Calculated properties

Task: estimate the ωB97M-V//ωB97X-D3(BJ) result for the process CrI2(g) + e⁻ → CrI(g) + I⁺(g) + 2e⁻ (remark: not checked against measurements; includes a large, rough spin-orbit shift).
Answer: thermochemical threshold energy at 0 K 12.65 eV